clean (110) surface of tungsten, MoCl5 adsorbed on a full inhibitor layer of aniline (bound by aniline → C6H6N* + ½ H2; 2.7 per nm²), less one molecule per cell,, 1.48 nm² cell by transition-state theory on r2SCAN+rVV10 (remark: not checked against measurements; with estimated vibrations) -> molecular desorption activation energy from the local Arrhenius slope at 400 °C 5.13 eV, log10 of the prefactor of molecular desorption in s⁻¹ at 400 °C 18.7, log10(k_des/s⁻¹) for molecular desorption at 250 °C -30.8, log10(k_des/s⁻¹) for molecular desorption at 400 °C -19.7, log10(k_des/s⁻¹) for molecular desorption at 550 °C -12.7
clean (0001) surface of ruthenium, tricarbonyl(trimethylenemethane)ruthenium adsorbed on a full inhibitor layer of octylphosphonic acid (bound by OctPO3H2 → PC8H18O3* + ½ H2; 5.7 per nm²), less one molecule per cell,, 1.57 nm² cell by transition-state theory on r2SCAN+rVV10 (remark: not checked against measurements; the reference layer relaxed to a lower form; with estimated vibrations) -> molecular desorption activation energy from the local Arrhenius slope at 250 °C 0.47 eV, log10 of the prefactor of molecular desorption in s⁻¹ at 250 °C 17.6, log10(k_des/s⁻¹) for molecular desorption at 150 °C 11.9, log10(k_des/s⁻¹) for molecular desorption at 250 °C 13.0
bare Cu(110), bis(ethylcyclopentadienyl)ruthenium adsorbed on a full inhibitor layer of (dimethylamino)trimethylsilane (bound by SiMe3(NMe2) → SiC5H14N* + ½ H2; 1.9 per nm²), less one molecule per cell,, 1.08 nm² cell by transition-state theory on optB88-vdW//r2SCAN+rVV10 (remark: not checked against measurements; with estimated vibrations) -> molecular desorption activation energy from the local Arrhenius slope at 250 °C 1.45 eV, log10(k_des/s⁻¹) for molecular desorption at 150 °C 0.4, log10(k_des/s⁻¹) for molecular desorption at 250 °C 3.7, log10(k_des/s⁻¹) for molecular desorption at 350 °C 6.0
amorphous SiO₂ with 4.1×10¹⁴ OH/cm², dicarbonyl(cyclopentadienyl)(ethyl)ruthenium adsorbed on a full inhibitor layer of acetic acid (bound by AcOH + OH* → C2H3O2* + H2O; 3.4 per nm²), 1.45 nm² cell by transition-state theory on ωB97M-V//r2SCAN+rVV10 (remark: not checked against measurements; one patch of a glass that a learned potential made; the slab has a lower form; with estimated vibrations) -> molecular desorption activation energy from the local Arrhenius slope at 250 °C 0.68 eV, log10(k_des/s⁻¹) for molecular desorption at 150 °C 9.9, log10(k_des/s⁻¹) for molecular desorption at 250 °C 11.4, log10(k_des/s⁻¹) for molecular desorption at 350 °C 12.5